We ran ωB97X-D3(BJ) on a ligand-transfer intermediate in the gas-phase reaction ReCl5 + BH3 → ReHCl4 + BH2Cl (triplet spin state, new bonds formed and old bonds not yet broken) and found that its Re-Cl distance (bond that the reaction breaks) is 2.42 Å, its Re-Cl Mayer bond order (bond that the reaction breaks) is 0.56, its B-H distance (bond that the reaction breaks) is 1.35 Å, its B-H Mayer bond order (bond that the reaction breaks) is 0.47, its Re-H distance (bond that the reaction forms) is 1.83 Å and its Re-H Mayer bond order (bond that the reaction forms) is 0.44.